MVS gives W on the Ti site (WTi) in TiIrSi (space group Pnma, #62) (sublattice concentration 1/8) a density of states within about 0.4 eV of the Fermi level of 0.517 states/eV per atom.

HSE gives TiCrC2 (space group P63/mmc) a density of states within about 0.4 eV of the Fermi level of 0.089 states/eV per atom.

r2SCAN-L predicts that FePd3 (space group P6_3/mmc, #194) has a density of states within about 0.4 eV of the Fermi level of 0.830 states/eV per atom, a spin polarisation near the Fermi level of -50.24 % and a largest spin moment on one atom of 3.311 μB. In the lab, FePd3 (Pm-3m) shows an ordered moment of 3 μB (for Fe, atomically ordered, neutron diffraction).

GAM gives YPd6Cu6 (space group C2/m, #12) a density of states within about 0.4 eV of the Fermi level of 0.310 states/eV per atom.

GGA-PBEsol predicts that N on the O site (NO) (3-fold site) in M-europium tantalate (sublattice concentration 1/16) has a density of states within about 0.4 eV of the Fermi level of 1.023 states/eV per atom, a spin polarisation near the Fermi level of 99.81 %, a net spin moment of the cell of 23 μB and a largest spin moment on one atom of 6.062 μB.

r2SCAN+rVV10 gives Sb on the Te site (SbTe) (site 8 of 8) in W2TiMoTe8 (space group P3m1, #156) (sublattice concentration 1/24) a density of states within about 0.4 eV of the Fermi level of 0.321 states/eV per atom.

HSEsol gives Li on the Ni site (LiNi) (next to 4 Ni and 8 Pt) in CrPt4Ni3 (space group C2/m, #12) (sublattice concentration 1/12) a density of states within about 0.4 eV of the Fermi level of 0.312 states/eV per atom, a spin polarisation near the Fermi level of -17.38 %, a net spin moment of the cell of 28.08 μB and a largest spin moment on one atom of 3.144 μB.

SOGGA predicts that Cu2ZnO4 (space group R3m, #160) has a density of states within about 0.4 eV of the Fermi level of 0.721 states/eV per atom.

r²SCAN gives Ag on the Pd site (AgPd) (next to 8 Pd, 2 Pt and 2 Rh) in RhPtPd6 (space group P4/mmm, #123) (sublattice concentration 1/24) a density of states within about 0.4 eV of the Fermi level of 1.553 states/eV per atom.

rev-vdW-DF2 predicts that a neutral In vacancy (VIn) (next to 1 Ga, 4 In and 7 Mg) in ordered Mg2In2.5Ga0.5 (space group P-1, #2) (30-atom supercell) has a density of states within about 0.4 eV of the Fermi level of 0.394 states/eV per atom.

GAM predicts that As on the Si site (AsSi) (13-fold site) in Zr5Si4 (space group P6_3/mcm, #193) (sublattice concentration 1/16) has a density of states within about 0.4 eV of the Fermi level of 0.479 states/eV per atom.

GGA-PBEsol predicts that CaMg2Cu2 (space group P-1, #2) has a density of states within about 0.4 eV of the Fermi level of 0.479 states/eV per atom, a shear modulus (Hill average) of 21.72 GPa, a Young's modulus (Hill average) of 56.48 GPa, a Poisson's ratio (Hill average) of 0.300, a longitudinal speed of sound in a polycrystal of 4.702 km/s and a transverse speed of sound in a polycrystal of 2.513 km/s.

MS1 gives I substituting for Te (6-fold site) in a sheet of Bi3Te4 (6.25% I) a density of states within about 0.4 eV of the Fermi level of 0.456 states/eV per atom.

LDA gives ZrCuAl2 (space group P4/mmm) a density of states within about 0.4 eV of the Fermi level of 0.406 states/eV per atom.

optB86b-vdW predicts that a neutral O interstitial (O_{i}) in ScTiO (space group P4/nmm, #129) (24-atom supercell) has a density of states within about 0.4 eV of the Fermi level of 0.705 states/eV per atom.

r2SCAN+rVV10 gives Sc3CoIn (space group P6_3/mmc, #194) a density of states within about 0.4 eV of the Fermi level of 0.771 states/eV per atom.

LDA gives neutral Ta on the Zr site (TaZr) in ZrTa2 (space group Fd-3m, #227) (24-atom supercell) a density of states within about 0.4 eV of the Fermi level of 1.686 states/eV per atom.

HSEsol gives TiMo (space group Pmmn, #59) a density of states within about 0.4 eV of the Fermi level of 0.824 states/eV per atom.

HSEsol predicts that a neutral S vacancy (VS) in TiCu3S4 (space group I-42m, #121) (32-atom supercell) has a density of states within about 0.4 eV of the Fermi level of 0.474 states/eV per atom.

TM gives a neutral O vacancy (VO) in YbBi2O4I (space group P4/mmm, #123) (32-atom supercell) a density of states within about 0.4 eV of the Fermi level of 0.504 states/eV per atom.

GGA-PBEsol predicts that Pu2TaRh9 (space group P-3m1) (remark: doubtful: a missing or small moment may come from starting with too little spin, or none) has a density of states within about 0.4 eV of the Fermi level of 2.622 states/eV per atom and an energy of mixing from PuRh3 and TaRh3 in the Pm-3m structure of 14.54 meV/atom.

GGA-PBEsol predicts that a neutral H interstitial in Sc7Hf2 (space group P-31m) (27-atom cell) has a density of states within about 0.4 eV of the Fermi level of 1.471 states/eV per atom.

GAM predicts that Si on the Al site (SiAl) (next to 4 Al and 8 Ta) in Ta5Al3 (space group Cmmm, #65) (sublattice concentration 1/12) has a density of states within about 0.4 eV of the Fermi level of 0.533 states/eV per atom.

LDA gives TiNbAl2 (space group P4/mmm, #123) a density of states within about 0.4 eV of the Fermi level of 0.638 states/eV per atom.

GGA-PBEsol gives Mg7CuO8 (space group P4/mmm, #123) (remark: doubtful: a missing or small moment may come from starting with too little spin, or none) a density of states within about 0.4 eV of the Fermi level of 0.143 states/eV per atom.

HSE12s gives Ag substituting for Ir (site 2 of 3) in Ir5Rh4Co (space group P4/mmm) (20% Ag) (remark: doubtful: the cell isn't fully relaxed) a density of states within about 0.4 eV of the Fermi level of 0.647 states/eV per atom, a spin polarisation near the Fermi level of -2.86 %, a net spin moment of the cell of 1.654 μB and a largest spin moment on one atom of 2.588 μB.

MS-PBEl predicts that a neutral C interstitial (C_{i}) in YRu2GeC (space group Cmcm, #63) (30-atom supercell) has a density of states within about 0.4 eV of the Fermi level of 0.473 states/eV per atom.

r²SCAN predicts that Al on the Ga site (AlGa) in ZrAuGa2 (space group P4/mmm, #123) (sublattice concentration 1/16) has a density of states within about 0.4 eV of the Fermi level of 0.364 states/eV per atom.

r²SCAN gives Mg6CuGaO8 (space group P4/mmm, #123) a density of states within about 0.4 eV of the Fermi level of 0.044 states/eV per atom.

HISS gives TiTa3Nb2C3 (space group P3m1, #156) a density of states within about 0.4 eV of the Fermi level of 0.293 states/eV per atom.

HSEsol predicts that a neutral Pd vacancy (site 3 of 3) in La2Pd4Ga3Al (space group P-4m2) (30-atom cell) has a density of states within about 0.4 eV of the Fermi level of 0.563 states/eV per atom.

HSE gives Cu on the Ag site (CuAg) in Ru2NiAg (space group Cmmm, #65) (sublattice concentration 1/9) a density of states within about 0.4 eV of the Fermi level of 0.788 states/eV per atom.